DFT results

Rh5Cu (110) surface (P4/mmm), 7.6 Å slab; r2SCAN+rVV10+SOC; DOS within ~0.2 eV of E_F 1.680 states/eV per atom